Computed values

compound  case  theory  remark  result
amorphous SiO2 with 4.1 OH per nm²  reaction [C2H2N3]* + Mo(CO)6 → [C2H2N3]Mo(CO)5* + CO at a full inhibitor layer of 1,2,4-triazole (bound by triazole + OH* → C2H2N3* + H2O; 3.4 per nm²), 1.45 nm² cell, gas at 10 Pa  transition-state theory on optB88-vdW//r2SCAN+rVV10  not checked against measurements; an unconfirmed saddle; one patch of a glass that a learned potential made; the slab has a lower form; with estimated vibrations  Arrhenius activation energy of the reaction from the adsorbed state (250 °C) 1.38 eV; log10 of the rate constant of the reaction from the adsorbed state in s⁻¹ (250 °C) -0.3; log10 of the reverse rate constant in s⁻¹ (250 °C) 4.6; log10 of the reaction probability per collision (250 °C) -10.6
amorphous Si$_3$N$_4$ with 4.3×10¹⁴ cm⁻² NH$_2$ and 4.3×10¹⁴ cm⁻² NH  reaction N-H* + MoO2Cl2 → N-MoO2Cl* + HCl at a full inhibitor layer of acetic acid (bound by AcOH + NH2* → C2H3O2* + NH3; 4.3 per nm²), 1.16 nm² supercell, gas pressure 10 Pa  transition-state theory on rev-vdW-DF2//r2SCAN+rVV10  not checked against measurements; its edge-sharing tetrahedra may be unusually reactive; one patch of a glass that a learned potential made; the slab has a lower form; with estimated vibrations  Arrhenius activation energy of the reaction from the adsorbed state (400 °C) 1.45 eV; log10 of the rate constant of the reaction from the adsorbed state in s⁻¹ (400 °C) 2.4; log10 of the reverse rate constant in s⁻¹ (400 °C) 7.5; Arrhenius activation energy of desorption of the gaseous product (400 °C) 0.27 eV; log10 of the rate constant of desorption of the gaseous product in s⁻¹ (400 °C) 13.0; log10 of the reaction probability per collision (400 °C) -9.0
bare W(110) slab  reaction Mo(C6H6)2 → C12H11Mo* + H* (by C-H scission) at a full inhibitor layer of acetylacetone (enol) (bound by Hacac → C5H7O2* + ½ H2; 2.7 per nm²), less one molecule per cell,, 1.48 nm² supercell, gas pressure 10 Pa  transition-state theory on optB88-vdW//r2SCAN+rVV10  not checked against measurements; a spectator ligand has slipped on or left its metal; other bonds change too; with estimated vibrations  Arrhenius activation energy of the reaction from the adsorbed state (250 °C) 0.13 eV; log10 of the rate constant of the reaction from the adsorbed state in s⁻¹ (250 °C) 11.8; log10 of the reverse rate constant in s⁻¹ (250 °C) 5.8